[r²SCAN+rVV10] (2×1) reconstruction of clean Si(001), band of the Si-H stretch of SiH bonded to three Si (one mode per cell) at the reacting site after the step SbH3(g) → SbH2* + H* (at the two atoms of one dimer (bare Si and bare Si)), 2.4 nm² cell (remark: not checked against measurements; this method's intensities are noisy on Si and Ge, and weak ones by twofold or more; the product may have lower forms): out-of-plane IR intensity per cell = 13 km/mol
[rev-vdW-DF2] OH-terminated amorphous SiO₂ (4.1 OH nm⁻²), band of the skeletal bend at N bonded to two C and Hf (mixed with the skeletal bend at Hf bonded to three N and O; 2 modes per cell) at the reacting site after the step O-H* + Hf(NEtMe)4 → O-Hf(NEtMe)3* + HNEtMe, 1.5 nm² cell (remark: not checked against measurements; one small patch, and a learned potential made the glass; the product may have lower forms; less sure, as it couples to atoms that were held): out-of-plane IR intensity per cell = 3.9 km/mol